With r2SCAN, we obtain for the neutral Ga vacancy (V_Ga) (4-fold site) in trigonal Ga2NAs [P3m1, #156] (36 atoms per supercell) a density of states within about 0.4 eV of the Fermi level of 0.131 states/eV per atom. With MS2, we obtain for TaMoC2 [P-6m2] a density of states within about 0.4 eV of the Fermi level of 0.513 states/eV per atom. Calculations on hexagonal VMoS2Se2 [P-6m2, #187] (with +2.4% equibiaxial strain parallel to (0001) in the ordered crystal's frame) with PBE+D3(BJ) yield a density of states within about 0.4 eV of the Fermi level of 0.237 states/eV per atom, a spin polarisation near the Fermi level of -15.42 % and a largest spin moment on one atom of 0.843 μB. With PBEsol, we obtain for substitutional In on the Sn site (In_Sn) in orthorhombic Rh2Sn [Pnma, #62] (x_In = 25%) a density of states within about 0.4 eV of the Fermi level of 0.737 states/eV per atom.